Simulation summary

Compound; Symmetry; Case; Theory; Remark; Result
HZO (HfZrO₄); No. 7; carbon-carbon pair (CO–CO), polar orthorhombic phase, Hf and Zr in alternate (001) planes, charge -1, spin 1/2, on the O site with 2 Hf and 2 Zr at a mean 2.19 Å and the O site with 2 Hf and 2 Zr at a mean 2.19 Å, about C1 symmetry, nucleus: Zr with 6 O at 2.04 to 2.76 Å and 2 C at 2.17 to 2.21 Å, 2.21 Å from the atom with the most spin; r2SCAN on HSE06 geometries; this charge is never the stable one; net spin within the atom's Voronoi cell 0.011 electrons
baddeleyite-type hafnium oxide; -; lanthanum-niobium pair (LaHf–NbHf), charge +2, spin 1, about C1 symmetry, nucleus: Hf with 7 O at 2.02 to 2.51 Å, 6.39 Å from the atom with the most spin; PBEsol on HSE06 geometries; -; net spin within the atom's Voronoi cell -0.009 electrons
hexagonal lanthanum oxide; No. 164; fluorine-vacancy pair (FO–VO), charge -3, spin 1, on the O site with 6 La at a mean 2.73 Å and the O site with 4 La at a mean 2.39 Å, about C1 symmetry, nucleus: La with 6 O at 2.31 to 2.72 Å and 1 F at 2.95 Å, 3.83 Å from the atom with the most spin; DFT-HSE06; the ground state is unsure; "net spin within the atom's Voronoi cell 0.158 electrons; atomic s spin population ρs (PAW sphere) 0.005 electrons; integrated p spin density inside the atomic PAW sphere 0.011 electrons; Nd↑ − Nd↓ in the atom's PAW sphere 0.040 electrons; f-projected spin magnetization within the atom's PAW sphere 0.016 electrons"
diamond cubic Si; Fd-3m; Au on Si's site next to Te on Si's site, charge +1, spin 1, about C3v symmetry, nucleus: Au with 3 Si at 2.40 Å and 1 Te at 2.74 Å, part of the defect and with the most spin; DFT-HSE06; the ground state is unsure; "net spin within the atom's Voronoi cell 0.358 electrons; atomic s spin population ρs (PAW sphere) -0.010 electrons; integrated p spin density inside the atomic PAW sphere 0.180 electrons; Nd↑ − Nd↓ in the atom's PAW sphere 0.061 electrons"
m-zirconia; -; titanium-vacancy pair (TiZr–VO), charge +1, spin 1/2, on the O site with 3 Zr at a mean 2.09 Å, about C1 symmetry, nucleus: Zr with 7 O at 2.07 to 2.31 Å, 3.34 Å from the atom with the most spin; PBEsol on HSE06 geometries; -; net spin within the atom's Voronoi cell 0.007 electrons
wurtzite GaN; P63mc; Mn on Ga's site next to Sn on Ga's site, charge +1, spin 2, about C1 symmetry, nucleus: Mn with 4 N at 1.94 to 2.06 Å, part of the defect and with the most spin; DD-PBE0 on HSE06 geometries; -; net spin within the atom's Voronoi cell 3.758 electrons
carbon (C); No. 227; magnesium-tin pair (MgC–SnC), charge -1, spin 1/2, about C1 symmetry, nucleus: Mg with 9 C at 1.82 to 2.07 Å and 1 Sn at 2.30 Å, part of the defect, 1.82 Å from the atom with the most spin; PBEsol on HSE06 geometries; -; net spin within the atom's Voronoi cell 0.018 electrons
α-Al2O3; R-3c; Mn on Al's site, charge -1, spin 5/2, about C3 symmetry, nucleus: Mn with 6 O at 1.99 to 2.21 Å, part of the defect and with the most spin; DD-PBE0 on HSE06 geometries; -; net spin within the atom's Voronoi cell 4.596 electrons
zinc-blende GaP; F-43m; Cd on Ga's site next to O on P's site, charge -1, spin 1/2, about C3v symmetry, nucleus: Ga with 4 P at 2.36 to 2.37 Å, 7.9 Å from the atom with the most spin, mean of 6 alike; PBEsol on HSE06 geometries; "this charge is never the stable one; probably depends on the cell's size"; net spin within the atom's Voronoi cell 0.006 electrons
α-quartz SiO2; P3221; Ge on Si's site next to Mg on Si's site, charge -1, spin 1/2, about C1 symmetry, nucleus: Si with 4 O at 1.61 to 1.63 Å, 3.76 Å from the atom with the most spin; DFT-HSE06; HSE06, which gave the structure, may spread the hole too far; "net spin within the atom's Voronoi cell 0.000 electrons; atomic s spin population ρs (PAW sphere) -0.002 electrons; integrated p spin density inside the atomic PAW sphere -0.003 electrons; Nd↑ − Nd↓ in the atom's PAW sphere 0.004 electrons"
4H-silicon carbide; No. 186; chlorine at the carbon position neighboring vanadium at the silicon position, 4H polytype, charge -1, spin 3/2, on the hexagonal site of C and the hexagonal site of Si, about Cs symmetry, nucleus: C with 4 Si at 1.87 to 1.90 Å, 3.3 Å from the atom with the most spin, mean of 2 alike; r2SCAN on HSE06 geometries; -; net spin within the atom's Voronoi cell 0.030 electrons
zinc-blende indium phosphide; -; gold at the indium position (AuIn), charge +1, spin 3/2, about Td symmetry, nucleus: Au with 4 P at 2.45 to 2.46 Å, part of the defect and with the most spin; DFT-HSE06; the ground state is unsure; "net spin within the atom's Voronoi cell 0.467 electrons; atomic s spin population ρs (PAW sphere) -0.019 electrons; integrated p spin density inside the atomic PAW sphere 0.111 electrons; Nd↑ − Nd↓ in the atom's PAW sphere 0.299 electrons"
bixbyite yttrium oxide; -; germanium-silicon pair (GeY–SiY), charge +1, spin 1/2, on the Y site with 6 O at a mean 2.28 Å and the Y site with 6 O at a mean 2.28 Å, about C1 symmetry, nucleus: Si with 4 O at 1.66 to 1.69 Å, part of the defect, 3.97 Å from the atom with the most spin; DFT-HSE06; this charge is never the stable one; net spin within the atom's Voronoi cell 0.001 electrons
zircon-type hafnium silicate; -; lanthanum-lanthanum pair (LaHf–LaHf), charge -1, spin 1/2, about C2h symmetry, nucleus: La with 8 O at 2.27 to 2.50 Å, part of the defect, 2.33 Å from the atom with the most spin, mean of 2 alike; r2SCAN on HSE06 geometries; -; net spin within the atom's Voronoi cell 0.014 electrons
β-silicon nitride; -; aluminum-titanium pair (AlSi–TiSi), charge 0, spin 1/2, about C1 symmetry, nucleus: Ti with 4 N at 1.83 to 1.89 Å, part of the defect, 4.48 Å from the atom with the most spin; DFT-HSE06; -; "net spin within the atom's Voronoi cell -0.001 electrons; Nd↑ − Nd↓ in the atom's PAW sphere -0.001 electrons"
disilicon dinitride oxide (Si₂N₂O); No. 36; carbon-phosphorus pair (CN–PSi), charge -1, spin 1/2, about C1 symmetry, nucleus: P with 1 C at 1.71 Å, 1 O at 1.74 Å and 2 N at 1.74 to 1.86 Å, part of the defect and with the most spin; PBEsol on HSE06 geometries; this charge is never the stable one; net spin within the atom's Voronoi cell 0.421 electrons